CaRhAsF (P4/nmm) was studied in r2SCAN, where its density ρ equals 5.95 g/cm³, its formation energy with respect to competing phases equals 2 meV atom⁻¹, its E_coh equals 4.96 eV atom⁻¹ and its density of states at the Fermi level equals 0.45 per eV per atom. NaCl-type GaN was studied in r²SCAN+rVV10, where its enthalpy of formation equals -0.3 eV atom⁻¹. In experiments on GaN (P63mc), the formation enthalpy is -160 kJ/mol. Within r²SCAN+rVV10, KNaAl2Te4 (I422) is found to have a min. optical phonon freq. of 45 cm⁻¹, a maximum zone-center phonon frequency with LO-TO splitting of 345 cm⁻¹ and a ν(Na) for oscillation in unison with its own images of 81 cm⁻¹. Within DD-r²SCANH with spin-orbit coupling, ZnInGaSe4 (I-4) is found to have a calculated electronic band gap of 2.1 eV.